| Crystal | Symmetry | System | Functional | Remark | Result |
|---|---|---|---|---|---|
| K3CaHP2O8 | C2/m | Si substituting for P, 1 in 8 | r2SCAN+rVV10 | - | net spin moment of the cell 0.979 μB; largest spin moment on one atom 0.246 μB |
| ZrAu3 | Pmmn | neutral Au interstitial, 32-atom cell, Zr-rich | r2SCAN+D3(BJ)-ATM | doubtful: it includes the strain energy of another functional's geometry | formation energy 4.4 eV |
| Sn$_{3}$TiS$_{5}$Se$_{3}$ | Pm, no. 6 | Bi on the S site (site 1 of 5), 10% Bi doping | LDA | - | calculated gap between filled and empty levels 0.000 eV |
| Al$_{5}$Ga | P-6m2, no. 187 | In on the Ga site, 1 of 4 replaced | r2SCAN+D3(BJ) | - | substitution energy 0.5 eV |
| Ni$_{3}$IrY$_{2}$As$_{4}$ | P-4m2, no. 115 | Pb on the As site (site 1 of 3), 1 of 16 replaced | GGA-PBEsol | - | density of states within about 0.4 eV of the Fermi level 0.513 states/eV per atom |
| VRh | P4/mmm | Co substituting for Rh, 1 in 16 | r²SCAN | - | substitution energy 0.8 eV |
| Mg4Pd2Ag3 | P-3m1 | (10-10) surface, 11.7 Å film | r²SCAN | - | surface energy 1.2 J/m² |
| BiCuO$_{2}$ | C2/m, no. 12 | - | AM05 | - | hole mass (harmonic mean over directions) 1.805 m_e |
| SnTe$_{5}$ | P2/m, no. 10 | (100) slab, 16.4 Å thick film | PET-MAD-S 1.6 (machine-learned potential) | - | surface energy 0.3 J/m² |
| Mo$_{3}$Nb | Fm-3m, no. 225 | (110) slab, 6.7 Å thick film | r²SCAN | - | mean distance to the nearest neighbour 2.689 Å; distance between the film's outermost nuclei 4.513 Å; shortest distance between two atoms 2.664 Å |
| BiSrBaAt | R3m, no. 160 | (11-20) slab, 5.0 Å thick film | rMS-RPBEl | - | electron affinity 2.1 eV |
| Ru$_{2}$SrGeP | I4mm, no. 107 | Co on the Ru site, 1 of 10 replaced | SevenNet-l3i5 (machine-learned potential) | - | substitution energy 0.2 eV |
| AlPdZr$_{2}$ | P4/mmm, no. 123 | - | MACE-MPA-0 (machine-learned potential) | - | formation energy -0.5 eV per atom |
| UPS | P4/nmm, no. 129 | (100) slab, 7.4 Å thick film | LDA+SOC | - | net magnetic moment 0.4 μB per atom |
| ordered InP$_{0.6}$Sb$_{0.4}$ | C2, no. 5 | (100) slab, 19.4 Å thick film | r²SCAN | - | mean distance to the nearest neighbour 2.620 Å; distance between the film's outermost nuclei 19.05 Å; shortest distance between two atoms 2.540 Å |
| Zn$_{3}$Pt | I4/mmm, no. 139 | (100) slab, 7.5 Å thick film | r²SCAN | doubtful | work function 4.5 eV |
| Nb$_{2}$Si | I4/mcm, no. 140 | (101) slab, 5.9 Å thick film | LDA | - | density of states within about 0.2 eV of the Fermi level 0.908 states/eV per atom |
| Bi$_{4}$S$_{2}$TeSeCl$_{4}$ | Cm, no. 8 | - | r2SCAN+D3(BJ) | - | volume 30 Å³ per atom |
| Pt$_{2}$CaO$_{4}$ | P4$_{2}$/mmc, no. 131 | Pb on the Pt site, 1 of 8 replaced | SevenNet-l3i5 (machine-learned potential) | - | substitution energy 0.0 eV |
| YIrAsO | P4/nmm | - | HSE | - | density of states within about 0.4 eV of the Fermi level 0.240 states/eV per atom |
| Al$_{3}$As$_{2}$Sb | Pmn2$_{1}$, no. 31 | (100) slab, 12.4 Å thick film | r2SCAN+rVV10 | - | calculated smallest direct gap 1.302 eV |
| ordered In$_{0.75}$Ga$_{0.25}$Se$_{0.75}$S$_{0.25}$ | Pm, no. 6 | - | r2SCAN+D4 | - | mean electron effective mass 0.14 electron masses |
| Al$_{3}$RuNb$_{2}$ | P6$_{3}$/mmc, no. 194 | - | GGA-PBEsol | - | shear modulus (Hill average) 94.82 GPa; Young's modulus (Hill average) 241.5 GPa; elastic constant C11 294.2 GPa; elastic constant C12 99.96 GPa; elastic constant C13 133.2 GPa; elastic constant C33 280.1 GPa |
| NiIr$_{2}$ | Immm, no. 71 | (110) slab, 13.0 Å thick film | GGA-PBEsol | - | surface energy 2.5 J/m² |